DFT results

We ran transition-state theory on PBEsol on an O monomer on Rh(110) (remark: the same calculation in r2SCAN+rVV10 missed its lab check on barriers) and found that its jump rate per path in the next-easiest direction after the easiest at 25 °C is 11 s⁻¹, its jump rate per path in the next-easiest direction after the easiest at 100 °C is 2700 s⁻¹, its jump rate per path in the next-easiest direction after the easiest at 250 °C is 1.4e+06 s⁻¹ and its jump rate per path in the next-easiest direction after the easiest at 400 °C is 4.5e+07 s⁻¹.
We ran transition-state theory on r2SCAN+rVV10 on a single F adatom on clean InP(110) (remark: this method missed its lab check on barriers; the search for paths was incomplete; a saddle lies slightly off the traced path; a lower route may have been missed) and found that its jump rate per path in the next-easiest direction after the easiest at 25 °C is 3.6e-05 s⁻¹, its jump rate per path in the next-easiest direction after the easiest at 100 °C is 0.090 s⁻¹, its jump rate per path in the next-easiest direction after the easiest at 250 °C is 690 s⁻¹ and its jump rate per path in the next-easiest direction after the easiest at 400 °C is 98000 s⁻¹.
When an isolated Mg atom adsorbed on a bare, distorted cubic TaN(100) slab is calculated with transition-state theory on RPBE with rev-vdW-DF2's prefactor (remark: the same calculation in r2SCAN+rVV10 missed its lab check on barriers; a soft, vacancy-free slab, unlike the real crystal), the jump rate per path in the next-easiest direction after the easiest at 25 °C is 5e+06 s⁻¹, the jump rate per path in the next-easiest direction after the easiest at 100 °C is 7.6e+07 s⁻¹, the jump rate per path in the next-easiest direction after the easiest at 250 °C is 1.7e+09 s⁻¹ and the jump rate per path in the next-easiest direction after the easiest at 400 °C is 9.4e+09 s⁻¹.
We ran transition-state theory on PBEsol with r2SCAN+rVV10's prefactor on a single Mn adatom on Mo(211) (remark: the same calculation in r2SCAN+rVV10 missed its lab check on barriers) and found that its jump rate per path in the next-easiest direction after the easiest at 25 °C is 5.5e-15 s⁻¹, its jump rate per path in the next-easiest direction after the easiest at 100 °C is 1.4e-09 s⁻¹, its jump rate per path in the next-easiest direction after the easiest at 250 °C is 0.0020 s⁻¹ and its jump rate per path in the next-easiest direction after the easiest at 400 °C is 5.3 s⁻¹.
When a Mg monomer on Al(110) is calculated with transition-state theory on RPBE with r2SCAN+rVV10's prefactor (remark: the same calculation in r2SCAN+rVV10 missed its lab check on barriers), the jump rate per path in the next-easiest direction after the easiest at 25 °C is 230 s⁻¹, the jump rate per path in the next-easiest direction after the easiest at 100 °C is 28000 s⁻¹, the jump rate per path in the next-easiest direction after the easiest at 250 °C is 6.5e+06 s⁻¹ and the jump rate per path in the next-easiest direction after the easiest at 400 °C is 1.3e+08 s⁻¹.
When an isolated Mg atom adsorbed on the bare (101̄0) facet of wurtzite ZnO is calculated with transition-state theory on r2SCAN+rVV10 (remark: this method missed its lab check on barriers; the adatom is metastable, as it's lower once it enters or rearranges the surface), the jump rate per path in the next-easiest direction after the easiest at 25 °C is 2.6e-10 s⁻¹, the jump rate per path in the next-easiest direction after the easiest at 100 °C is 1.2e-05 s⁻¹, the jump rate per path in the next-easiest direction after the easiest at 250 °C is 2.8 s⁻¹ and the jump rate per path in the next-easiest direction after the easiest at 400 °C is 2600 s⁻¹.
When an isolated Ge adatom on the bare Si–O–Si-reconstructed α-quartz SiO₂(0001) slab is calculated with transition-state theory on HSE06//r2SCAN+rVV10 with r2SCAN+rVV10's prefactor (remark: the same calculation in r2SCAN+rVV10 missed its lab check on barriers; the prefactor is assumed, and may be tenfold off; only a scale, as the barrier is under 3 kT), the jump rate per path in the next-easiest direction after the easiest at 250 °C is 1.9e+11 s⁻¹ and the jump rate per path in the next-easiest direction after the easiest at 400 °C is 3.4e+11 s⁻¹.
When a single Pb adatom on clean AlN(101̄0) is calculated with transition-state theory on r2SCAN+rVV10 (remark: this method missed its lab check on barriers; assumes that the spin changes freely along the path), the jump rate per path in the next-easiest direction after the easiest at 25 °C is 5.8e-07 s⁻¹, the jump rate per path in the next-easiest direction after the easiest at 100 °C is 0.0037 s⁻¹, the jump rate per path in the next-easiest direction after the easiest at 250 °C is 80 s⁻¹ and the jump rate per path in the next-easiest direction after the easiest at 400 °C is 20000 s⁻¹.
We ran transition-state theory on PBEsol with r2SCAN+rVV10's prefactor on one adsorbed silver atom on the (110) surface of Ag (remark: the same calculation in r2SCAN+rVV10 missed its lab check on barriers) and found that its jump rate per path in the next-easiest direction after the easiest at 25 °C is 9e-07 s⁻¹, its jump rate per path in the next-easiest direction after the easiest at 100 °C is 0.0046 s⁻¹, its jump rate per path in the next-easiest direction after the easiest at 250 °C is 77 s⁻¹ and its jump rate per path in the next-easiest direction after the easiest at 400 °C is 17000 s⁻¹.
We ran transition-state theory on RPBE with r2SCAN+rVV10's prefactor on a single germanium adatom on the bare NiSi(010) surface indexed in the Pnma setting with b as the smallest lattice parameter (remark: the same calculation in r2SCAN+rVV10 missed its lab check on barriers; probably depends on the cell's size; the thin slab distorts; the surface is metastable, as it has a lower form) and found that its jump rate per path in the next-easiest direction after the easiest at 25 °C is 0.0024 s⁻¹, its jump rate per path in the next-easiest direction after the easiest at 100 °C is 2.7 s⁻¹, its jump rate per path in the next-easiest direction after the easiest at 250 °C is 8500 s⁻¹ and its jump rate per path in the next-easiest direction after the easiest at 400 °C is 730000 s⁻¹.
When a single F adatom on bare rutile TiO2(110) is calculated with transition-state theory on r2SCAN+rVV10 (remark: this method missed its lab check on barriers; it may desorb before it hops; the search for paths was incomplete; a saddle lies slightly off the traced path; may depend on the cell and k-mesh; depends on the slab's thickness), the jump rate per path in the next-easiest direction after the easiest at 25 °C is 6.7e-40 s⁻¹, the jump rate per path in the next-easiest direction after the easiest at 100 °C is 1.8e-29 s⁻¹, the jump rate per path in the next-easiest direction after the easiest at 250 °C is 1.4e-17 s⁻¹ and the jump rate per path in the next-easiest direction after the easiest at 400 °C is 5.7e-11 s⁻¹.
When a single Al adatom on bare InAs(110) is calculated with transition-state theory on HSE06//r2SCAN+rVV10 with r2SCAN+rVV10's prefactor (remark: the same calculation in r2SCAN+rVV10 missed its lab check on barriers; the adatom is metastable, as it's lower once it enters or rearranges the surface; the program warned about an electronic state), the jump rate per path in the next-easiest direction after the easiest at 25 °C is 430 s⁻¹, the jump rate per path in the next-easiest direction after the easiest at 100 °C is 47000 s⁻¹, the jump rate per path in the next-easiest direction after the easiest at 250 °C is 9.8e+06 s⁻¹ and the jump rate per path in the next-easiest direction after the easiest at 400 °C is 1.9e+08 s⁻¹.
We ran transition-state theory on PBEsol with r2SCAN+rVV10's prefactor on a single Ag adatom on bare GaAs(110) (remark: the same calculation in r2SCAN+rVV10 missed its lab check on barriers) and found that its jump rate per path in the next-easiest direction after the easiest at 25 °C is 0.016 s⁻¹, its jump rate per path in the next-easiest direction after the easiest at 100 °C is 9.8 s⁻¹, its jump rate per path in the next-easiest direction after the easiest at 250 °C is 15000 s⁻¹ and its jump rate per path in the next-easiest direction after the easiest at 400 °C is 890000 s⁻¹.
We ran transition-state theory on PBEsol on an Al monomer on Ir(110) (remark: the same calculation in r2SCAN+rVV10 missed its lab check on barriers) and found that its jump rate per path in the next-easiest direction after the easiest at 25 °C is 3e-11 s⁻¹, its jump rate per path in the next-easiest direction after the easiest at 100 °C is 1.3e-06 s⁻¹, its jump rate per path in the next-easiest direction after the easiest at 250 °C is 0.26 s⁻¹ and its jump rate per path in the next-easiest direction after the easiest at 400 °C is 230 s⁻¹.
We ran transition-state theory on r2SCAN+rVV10 with PBEsol's prefactor on a Pt monomer on Ru(101̄0) (remark: this method missed its lab check on barriers; the slab's magnetism may be an artefact) and found that its jump rate per path in the next-easiest direction after the easiest at 25 °C is 6.8e-10 s⁻¹, its jump rate per path in the next-easiest direction after the easiest at 100 °C is 1.3e-05 s⁻¹, its jump rate per path in the next-easiest direction after the easiest at 250 °C is 1.0 s⁻¹ and its jump rate per path in the next-easiest direction after the easiest at 400 °C is 540 s⁻¹.